Calculated properties

compound & case & theory & remark & result \\
\hline
amorphous In-Zn oxide (In:Zn = 5:1) & In atom (bonded to 6 O; 3.96 Å from the defect) at an O vacancy holding one H (charge -1; as H on metal; the missing O was bonded to 3 In; nearest metals In at 1.7 Å, In at 2.0 Å, In at 2.3 Å, In at 2.9 Å and Zn at 3.4 Å) & DFT (r2SCAN) & such values missed their lab check, which had only other elements; a learned potential made the glass; the structure isn't a minimum in HSE06; it may ionize in a larger cell; metals trap two of the electrons, and in HSE06 such forms are almost never as stable as charge +1 & nuclear quadrupole interaction constant C_Q(¹¹⁵In) -231 MHz; asymmetry η$_Q$ of the quadrupole coupling tensor 0.08 \\
a-InZnO (In:Zn = 2:1) & In atom (bonded to 5 O; 4.00 Å from the defect) at an O vacancy (charge 0; the missing O was bonded to 3 In and 1 Zn; nearest metals Zn at 1.8 Å, In at 1.8 Å, In at 2.5 Å, In at 2.7 Å and Zn at 3.8 Å) & DFT (r2SCAN) & such values missed their lab check, which had only other elements; a learned potential made the glass & nuclear quadrupole interaction constant C_Q(¹¹⁵In) 378 MHz; asymmetry η$_Q$ of the quadrupole coupling tensor 0.48 \\
non-crystalline In–Ga–Zn oxide with [In]:[Ga]:[Zn] = 4:1:1 & In atom (bonded to 5 O; 3.95 Å from the defect) at an O vacancy holding two H (charge +2; as one H on metal and a hydroxyl; the missing O was bonded to 3 In; nearest metals In at 2.1 Å, In at 2.1 Å, In at 2.2 Å, In at 3.0 Å and In at 3.5 Å) & LAK on r2SCAN geometries & such values missed their lab check, which had only other elements; a learned potential made the glass; the structure isn't a minimum in HSE06; the sign means little, as η is near 1 & nuclear quadrupole interaction constant C_Q(¹¹⁵In) 173 MHz \\
amorphous In$_2$O$_3$ (a-In$_2$O$_3$) & In atom (bonded to 7 O; to 6 O without the defect; 2.60 Å from the defect) at interstitial H (charge -1; as a hydroxyl; nearest metals In at 2.6 Å, In at 2.7 Å, In at 2.8 Å, In at 2.8 Å and In at 2.9 Å) & DFT (r2SCAN) & such values missed their lab check, which had only other elements; a learned potential made the glass; metals trap two of the electrons, and in HSE06 such forms are almost never as stable as charge +1; includes a lasting rearrangement of the glass & nuclear quadrupole interaction constant C_Q(¹¹⁵In) 188 MHz; asymmetry η$_Q$ of the quadrupole coupling tensor 0.56 \\